formula	symmetry	case	functional	result
WMo	Pmmm, #47	(001) surface plane, 6.7 Å film	PET-MAD-S 1.6 (machine-learned potential)	surface formation energy 3.29 J/m²
Sn3GeO8	Immm, #71	neutral point defect V_Sn (site 1 of 2), 24-atom cell	PBEsol	total spin moment ms of the cell 3.999 Bohr magnetons; largest single-site spin moment (m_max) 0.378 Bohr magnetons
MoRu	P-6m2, #187	neutral point defect V_Ru, under +1.2% of biaxial strain in the (0001) plane, 36-atom cell	r²SCAN	average DOS within approximately ±0.4 eV of the Fermi level 0.921 states/eV per atom
ZrTi3Si8	Amm2, #38	neutral point defect V_Si (next to 2 Si, 4 Ti and 2 Zr), 36-atom cell, from the pure elements	PET-OMat-S (machine-learned potential)	E_form 1.04 eV